First-principles data

According to HSE03, the (101̄0) facet of Mg₄AuZn₃ (R3̄m) (t_film = 4.0 Å) (remark: doubtful: it includes the strain energy of another functional's geometry) has a γ_surf of 0.89 J m⁻².

According to DFT-r2SCAN, SnGe₃Si₃ (R3m) has a ΔHf of 0.08 eV per atom.

According to DFT-PBEsol, the (110) facet of Ni₃CuAl₂ (P4/mmm) (t_film = 6.1 Å) has a γ_surf of 1.81 J m⁻².

At the SCAN+rVV10 level, the (110) surface of Ag9Cu (P4/m) (9.0 Å film) (remark: doubtful: it includes the strain energy of another functional's geometry) shows a γ_surf of 1.40 J m⁻².